Computed values

With PBEsol, we obtain for the (11-20) surface of HfN in P63mc (8.6 Å film) an electron work function of 3.6 eV. When HfN (Fm-3m) is measured, the work function is 3.7 eV. Calculations on a neutral missing Ti atom ($\mathrm{V_{Ti}}$) (site 2 of 2) in HfTiN$_2$ in P2/m, No. 10 (supercell size: 24 atoms, reference: pure elements) with r2SCAN+rVV10 (remark: doubtful: it includes the strain energy of another functional's geometry) yield a defect formation energy of 2.4 eV. With GLLB-SC, we obtain for Mg$_3$Cd$_3$S$_3$Te$_2$Se in P31m, No. 157 a reciprocal of the direction-averaged inverse hole effective mass of 0.590 m₀. Calculations on a (11$\bar{2}$0) slab of BiSb (approx. thickness 9 Å, Sn instead of the outermost Sb) with PBEsol yield an electron work function of 4.2 eV.